Computed values

crystal, system, method, remark, result
dissociation of adsorbed HCHO into adsorbed CH2 and O on CO-precovered Mo(110) (12.5 CO per nm²), 1.12 nm² cell, harmonic transition-state theory on optB88-vdW//rev-vdW-DF2, the same calculation in rev-vdW-DF2 missed its lab check on clean surfaces' barriers; any barrier to entering the layer is left out, "log₁₀ of the reaction probability per gas-surface collision at 300 °C, without blocking by the layer -5.9"
reaction Ru(cymene)(tmm)* → Ru(cymene)* + tmm* on Ru(0001) precovered with 5.0 O per nm², "1.59 nm² cell, cymene: p-cymene, tmm: trimethylenemethane", harmonic transition-state theory on r2SCAN+rVV10//rev-vdW-DF2, "the same calculation in rev-vdW-DF2 missed its lab check on clean surfaces' barriers; the path may rise further; any barrier to entering the layer is left out; only an estimate, as no saddle converged; may be too fast, as any rise to the separated fragments isn't counted", "log₁₀ of the reaction probability per gas-surface collision at 300 °C, without blocking by the layer -1.4"
reaction SiHCl3* → SiHCl2* + Cl* on Si-terminated CoSi2(111) precovered with 2.7 Me-amd per nm², "1.49 nm² cell, Me-amd: N,N'-dimethylacetamidinate", harmonic transition-state theory on RPBE//rev-vdW-DF2, "the layer has a lower arrangement that the search missed; the barrier may be too low, as DFT didn't follow the whole path", "log₁₀ of the reaction probability per gas-surface collision at 300 °C, without blocking by the layer -16.9"
"dissociation of adsorbed SiH3N(CH3)2 into adsorbed SiH2N(CH3)2 and H on the F-covered, Si-terminated TaSi2(10-12) surface (15.7 F nm⁻²)", 1.53 nm² cell, harmonic transition-state theory on rev-vdW-DF2, "this method missed its lab check on clean surfaces' barriers; the layer has a lower arrangement that the search missed; the barrier may be too high, as the path starts above the reactants' lowest state; the surface itself rearranges; counts from the reactant's rearranged layer; the top may be too high, as its layer is in a higher form than the reactant's; the search may have missed a lower arrangement of the layer; may include a further rebuilding of the surface; any barrier to entering the layer is left out; may be too fast, as any rise to the separated fragments isn't counted", "log₁₀ of the reaction probability per gas-surface collision at 300 °C, without blocking by the layer -6.0"
N2H4* decomposition to 2 NH2* on the (211) surface of rhodium already carrying 1.7 cyclopentadienyl (Cp) groups per square nanometer, 1.78 nm² cell, harmonic transition-state theory on RPBE//rev-vdW-DF2, the search may have missed a lower arrangement of the layer; any barrier to entering the layer is left out, "log₁₀ of the reaction probability per gas-surface collision at 300 °C, without blocking by the layer -0.6"
the reaction HCOOH* → COOH* + H* on Ir(211) precovered with 9.1 CO per nm², 1.09 nm² cell, harmonic transition-state theory on optB88-vdW//rev-vdW-DF2, the same calculation in rev-vdW-DF2 missed its lab check on clean surfaces' barriers; any barrier to entering the layer is left out, "log₁₀ of the reaction probability per gas-surface collision at 300 °C, without blocking by the layer -5.6"
reaction Cu(P(CH3)3)(Cp)* → Cu(P(CH3)3)* + (Cp)* on Al-terminated θ-CuAl2(001) precovered with 15.9 Al per nm², 1.83 nm² cell, harmonic transition-state theory on optB88-vdW//rev-vdW-DF2, "the same calculation in rev-vdW-DF2 missed its lab check on clean surfaces' barriers; the saddle has no imaginary mode on a rigid slab; the saddle is mainly another motion than the bond's breaking; may be too fast, as any rise to the separated fragments isn't counted", log10 of the reactive uptake coefficient per gas-surface collision at T = 300 °C 0.0
reaction AlH3(N(CH3)3)* → AlH3* + N(CH3)3* on Al-terminated γ-TiAl(110) precovered with 6.6 I per nm², 1.37 nm² cell, harmonic transition-state theory on RPBE//rev-vdW-DF2, "the surface itself rearranges; the layer rearranges into a higher form than its reference, and a lower one may exist; may include a further rebuilding of the surface; any barrier to entering the layer is left out; no saddle, and the path may rise further; may be too fast, as any rise to the separated fragments isn't counted", "log₁₀ of the reaction probability per gas-surface collision at 300 °C, without blocking by the layer -13.6"
elementary step WO2Cl2* → WOCl2* + O* on Si-terminated WSi2(112) (tetragonal phase) at an initial O* coverage of 12.1 nm⁻², 1.24 nm² cell, harmonic transition-state theory on RPBE//rev-vdW-DF2, "the barrier may be far too high, as the path may not begin at the reactant's lowest pose; the surface itself rearranges; the layer rearranges into a higher form than its reference, and a lower one may exist; may include a further rebuilding of the surface; only an estimate, as no saddle converged; may be too fast, as any rise to the separated fragments isn't counted", "log₁₀ of the reaction probability per gas-surface collision at 300 °C, without blocking by the layer -18.6"
surface reaction SiCl4* → SiCl3* + Cl* over CoSi(100) (Co/Si termination) at a Me-amd coverage of 3.2 per nm², "1.56 nm² cell, Me-amd: N,N'-dimethylacetamidinate", harmonic transition-state theory on r2SCAN+rVV10//rev-vdW-DF2, "the same calculation in rev-vdW-DF2 missed its lab check on clean surfaces' barriers; the layer has a lower arrangement that the search missed; the barrier may be too low, as DFT didn't follow the whole path; a lower path may have been missed; any barrier to entering the layer is left out; the slab's lower magnetic state isn't used; may be too fast, as any rise to the separated fragments isn't counted", "log₁₀ of the reaction probability per gas-surface collision at 300 °C, without blocking by the layer -3.4"
the reaction Ni(CH2CHCH2)(Cp)* → Ni(CH2CHCH)(Cp)* + H* on Si-terminated NiSi2(111) precovered with 5.2 I per nm², 1.15 nm² cell, harmonic transition-state theory on rev-vdW-DF2, "this method missed its lab check on clean surfaces' barriers; the barrier may be too high, as the path starts above the reactants' lowest state; the barrier may be too low, as DFT didn't follow the whole path; any barrier to entering the layer is left out; may be too fast, as any rise to the separated fragments isn't counted", "log₁₀ of the reaction probability per gas-surface collision at 300 °C, without blocking by the layer -4.0"
reaction Ni(dmap)2* → Ni(CH3N(CH3)CH2C(CH3)O)(dmap)* + H* on Al/Ni-terminated NiAl(110) precovered with 11.0 H per nm², "1.64 nm² cell, dmap: 1-dimethylamino-2-propoxide", harmonic transition-state theory on r2SCAN+rVV10//rev-vdW-DF2, "the same calculation in rev-vdW-DF2 missed its lab check on clean surfaces' barriers; the saddle has no imaginary mode on a rigid slab; any barrier to entering the layer is left out; may be too fast, as any rise to the separated fragments isn't counted", "log₁₀ of the reaction probability per gas-surface collision at 300 °C, without blocking by the layer -1.7"